r2SCAN+rVV10 gives the reaction OH* + aniline → NHPh* + H2O on GaN(0001) with 0.75 ML OH + 0.25 ML H2O on the surface Ga atoms (1.05 nm² supercell) (remark: other bonds change too; the polar slab has an unscreened field; the slab has a lower form) a Bader charge of the reacting Ga atom at the transition state of 1.69 e, a Bader charge of the reacting O atom at the transition state of -1.33 e, a Bader charge of the reacting N atom at the transition state of -1.32 e and a Bader charge of the reacting H atom at the transition state of 0.58 e.